{"formula": "Ca3Sm2Tc3O12", "sg": "P-1", "xc": "HSE06", "calculated density [g/cm^3]": 6.09, "energy relative to the most stable decomposition products [meV atom⁻¹]": 53}
{"formula": "In1 Mn2 Na1 S4", "sg": "P-3m1, No. 164", "xc": "r2SCAN", "calculated density [g/cm^3]": 3.68, "energy relative to the most stable decomposition products [meV atom⁻¹]": 14, "cohesive energy [eV per atom]": 3.82}
{"formula": "Cl1 Cs2 F5 Ge1", "sg": "I4mm, No. 107", "xc": "r²SCAN+rVV10", "calculated density [g/cm^3]": 4.17, "energy relative to the most stable decomposition products [meV atom⁻¹]": 19, "cohesive energy [eV per atom]": 4.09}
{"formula": "Cl3 Cr1 Tl1", "sg": "I4/mcm, No. 140", "xc": "r²SCAN+U", "calculated density [g/cm^3]": 4.83, "energy relative to the most stable decomposition products [meV atom⁻¹]": 6}
{"formula": "Na2Hg3S4", "sg": "Ibam", "xc": "r²SCAN+rVV10", "calculated density [g/cm^3]": 6.02, "energy relative to the most stable decomposition products [meV atom⁻¹]": 64, "cohesive energy [eV per atom]": 2.42}
{"formula": "LuIn4", "sg": "Cmmm", "xc": "r2SCAN", "calculated density [g/cm^3]": 8.70, "energy relative to the most stable decomposition products [meV atom⁻¹]": 35, "cohesive energy [eV per atom]": 3.09, "N(E_F) [per eV per atom]": 0.38}
{"formula": "VF2", "sg": "P-3m1", "xc": "r²SCAN+rVV10", "calculated density [g/cm^3]": 4.09, "energy relative to the most stable decomposition products [meV atom⁻¹]": 101, "cohesive energy [eV per atom]": 5.19, "observed": "VF2 (P42/mnm): density 3.96 g/cm³ (293 K)"}
{"formula": "La2MnAlO6", "sg": "P21/c", "xc": "r²SCAN+U", "calculated density [g/cm^3]": 6.56, "energy relative to the most stable decomposition products [meV atom⁻¹]": 19}
{"formula": "Ac2 Mo1 O6 Ti1", "sg": "P21/c, No. 14", "xc": "r²SCAN+U", "calculated density [g/cm^3]": 8.46, "energy relative to the most stable decomposition products [meV atom⁻¹]": 61}
{"formula": "In1 Nd1 Pt1", "sg": "Pnma, No. 62", "xc": "PBE", "calculated density [g/cm^3]": 10.70, "energy relative to the most stable decomposition products [meV atom⁻¹]": 21, "N(E_F) [per eV per atom]": 0.53}
{"formula": "KAlCr2O8", "sg": "R-3", "xc": "r2SCAN", "calculated density [g/cm^3]": 3.07, "cohesive energy [eV per atom]": 5.06}
{"formula": "Ba1 Ni1 Sn3", "sg": "I4mm, No. 107", "xc": "PBE", "calculated density [g/cm^3]": 7.00, "energy relative to the most stable decomposition products [meV atom⁻¹]": -24, "cohesive energy [eV per atom]": 3.71, "N(E_F) [per eV per atom]": 0.41}
{"formula": "Ti8P15", "sg": "Pm", "xc": "r2SCAN", "calculated density [g/cm^3]": 4.20, "energy relative to the most stable decomposition products [meV atom⁻¹]": 30, "cohesive energy [eV per atom]": 4.73, "N(E_F) [per eV per atom]": 0.17}
{"formula": "Bi1 Pb1 Ti2", "sg": "P-6m2, No. 187", "xc": "r2SCAN", "calculated density [g/cm^3]": 9.03, "cohesive energy [eV per atom]": 3.77, "N(E_F) [per eV per atom]": 0.755}
{"formula": "Co1 H7 Mn2", "sg": "Imm2, No. 44", "xc": "r2SCAN", "calculated density [g/cm^3]": 3.76, "energy relative to the most stable decomposition products [meV atom⁻¹]": 34, "cohesive energy [eV per atom]": 2.79}
{"formula": "KBaSb", "sg": "Pnma", "xc": "PBE", "calculated density [g/cm^3]": 3.77, "energy relative to the most stable decomposition products [meV atom⁻¹]": -20, "cohesive energy [eV per atom]": 2.61}
{"formula": "Au1 Rb1 S1 Se1", "sg": "Pmc21, No. 26", "xc": "r²SCAN+rVV10", "calculated density [g/cm^3]": 5.98, "cohesive energy [eV per atom]": 3.30}
{"formula": "Cs2 N2 S1 Zn3", "sg": "C2/c, No. 15", "xc": "r2SCAN", "calculated density [g/cm^3]": 4.55, "energy relative to the most stable decomposition products [meV atom⁻¹]": 91, "cohesive energy [eV per atom]": 2.68}
{"formula": "U2Pu3Nb2O12", "sg": "C2/m", "xc": "r2SCAN", "calculated density [g/cm^3]": 9.54, "cohesive energy [eV per atom]": 6.86}
{"formula": "Mg1 Mo2 O4", "sg": "Fd-3m, No. 227", "xc": "r²SCAN+U", "calculated density [g/cm^3]": 5.49}
{"formula": "PbZrS3", "sg": "Pnma", "xc": "r2SCAN", "calculated density [g/cm^3]": 5.58, "cohesive energy [eV per atom]": 4.79}
{"formula": "lanthanum orthotantalate (LaTaO4)", "sg": "P2/c, No. 13", "xc": "r2SCAN", "calculated density [g/cm^3]": 7.69, "energy relative to the most stable decomposition products [meV atom⁻¹]": -54, "cohesive energy [eV per atom]": 7.39}
{"formula": "Ca3 Cu1 Sr1", "sg": "Cmcm, No. 63", "xc": "PBE", "calculated density [g/cm^3]": 2.42, "cohesive energy [eV per atom]": 2.22, "N(E_F) [per eV per atom]": 0.79}
{"formula": "Mg1 S2", "sg": "I4/mcm, No. 140", "xc": "r2SCAN", "calculated density [g/cm^3]": 2.80, "energy relative to the most stable decomposition products [meV atom⁻¹]": 211, "cohesive energy [eV per atom]": 3.45}